Simulation summary

α-cristobalite SiO₂(101) with OSiMe3 and OH coverages of 2.4 and 2.4 nm⁻², C atom (in a molecule with no bond to the surface; bonded to H and 2 O) of intact adsorbed HCOOH, adsorbed at an areal density of 0.61/nm² by PBEsol ΔSCF on r2SCAN+rVV10 geometries (remark: its lab check passed, but had no case like this; one of several forms of this termination; at best metastable, as a reacted form is lower; less sure, as electrons probably drifted into a level that the hole pulls down) → core-level C 1s binding energy (from the vacuum level of the adsorbate-free surface, calibrated to one measured line) 294.17 eV
bare (110)-oriented molybdenum surface, C atom (bonded to 2 H, C and I) of intact adsorbed EtI, adsorbed at an areal density of 0.89/nm² by PBEsol ΔSCF on r2SCAN+rVV10 geometries (remark: its lab check passed, but had no case like this; at best metastable, as a reacted form is lower) → core-level C 1s binding energy (from the Fermi level, calibrated to one measured line) 283.87 eV
bare (111)-oriented iridium surface, C atom (in CO; bonded to O, and to Ir of the surface; one of 2 alike) of reacted CoCp(CO)2 (split into C5H5Co (on Ir) and 2 × CO (on Ir)), adsorbed at an areal density of 0.98/nm² by RPBE ΔSCF on r2SCAN+rVV10 geometries (remark: its lab check passed, but had no case like this; other products may be lower) → core-level C 1s binding energy (from the Fermi level, calibrated to one measured line) 286.00 eV
gaseous pyridine, C atom (bonded to H and 2 C; the lower in binding energy of 2 such; one of 2 alike), free gas-phase molecule by HSE06 ΔSCF on r2SCAN+rVV10 geometries → core-level C 1s binding energy (from the vacuum level, calibrated to one measured line) 290.74 eV, core-level C 1s binding-energy shift (relative to C bonded to 4 H in gaseous CH4) -0.10 eV
gaseous propane (C3H8), C atom (bonded to 2 H and 2 C), free gas-phase molecule by r2SCAN ΔSCF on r2SCAN+rVV10 geometries → core-level C 1s binding energy (from the vacuum level, calibrated to one measured line) 290.67 eV, core-level C 1s binding-energy shift (relative to C bonded to 4 H in gaseous CH4) -0.17 eV, initial-state part of the C 1s shift (relative to C bonded to 4 H in gaseous CH4) 0.42 eV, final-state (screening) part of the C 1s shift (relative to C bonded to 4 H in gaseous CH4) -0.59 eV
bare (0001)-oriented ruthenium surface, C atom (in CH3Zn; bonded to 3 H and Zn) of reacted ZnMe2 (split into CH3Zn (on Ru) and CH3 (on Ru)), adsorbed at an areal density of 0.99/nm² by PBEsol ΔSCF on r2SCAN+rVV10 geometries (remark: its lab check passed, but had no case like this; other products may be lower; a charge-transfer final state, so the main line may lie higher) → core-level C 1s binding energy (from the Fermi level, calibrated to one measured line) 282.91 eV
hydroxylated α-Al2O3(0001), with 15.3 bridging OH per nm², C atom (in a molecule with no bond to the surface; bonded to 3 H and C; one of 2 alike) of intact adsorbed iPrOH, coverage 0.73 per nm² by HSE06 ΔSCF on r2SCAN+rVV10 geometries → core-level C 1s binding energy (from the vacuum level of the adsorbate-free surface, calibrated to one measured line) 289.62 eV
gaseous isopropoxodimethylindium (InMe2(OiPr)), C atom (bonded to H, O and 2 C), isolated molecule by RPBE ΔSCF on r2SCAN+rVV10 geometries (remark: its lab check passed, but lacked some of these elements) → core-level C 1s binding energy (from the vacuum level, calibrated to one measured line) 291.24 eV, core-level C 1s binding-energy shift (relative to C bonded to 4 H in gaseous CH4) 0.40 eV
clean (001) face of TiSi₂ in the C54 structure, C atom (bonded to 3 H and C, and to Ti of the surface) of intact adsorbed C2H6, adsorbed at an areal density of 0.64/nm² by RPBE ΔSCF on r2SCAN+rVV10 geometries (remark: its lab check passed, but had no case like this; the thin slab distorts; the surface is metastable, as it has a lower form) → core-level C 1s binding energy (from the Fermi level, calibrated to one measured line) 285.34 eV
bare (110) face of NiAl, C atom (in a molecule with no bond to the surface; bonded to 3 C and Ru; one of 2 alike) of intact adsorbed Ru(EtCp)2, adsorbed at an areal density of 1.08/nm² by PBEsol ΔSCF on r2SCAN+rVV10 geometries (remark: its lab check passed, but had no case like this; the hole is probably overscreened in this small cell) → core-level C 1s binding energy (from the Fermi level, calibrated to one measured line) 284.81 eV
(2×1)-reconstructed Ge(100) surface with each dimer atom capped by one H, C atom (in C2H6N; bonded to 3 H and N; one of 2 alike) of the adsorbed product of the step Ge-H* + SiMe3(NMe2) → Ge-NMe2* + SiHMe3, adsorbed at an areal density of 0.78/nm² by PBEsol ΔSCF on r2SCAN+rVV10 geometries (remark: the product may have lower forms) → core-level C 1s binding energy (from the vacuum level of the adsorbate-free surface, calibrated to one measured line) 289.90 eV
pristine surface of amorphous InGaZnO₄, C atom (bonded to 3 H and N; one of 8 alike) of intact adsorbed Ti(NMe2)4, adsorbed at an areal density of 0.86/nm² by HSE06 ΔSCF on r2SCAN+rVV10 geometries (remark: its lab check passed, but had no case like this; one small patch, and a learned potential made the glass; at best metastable, as a reacted form is lower) → core-level C 1s binding energy (from the vacuum level of the adsorbate-free surface, calibrated to one measured line) 291.24 eV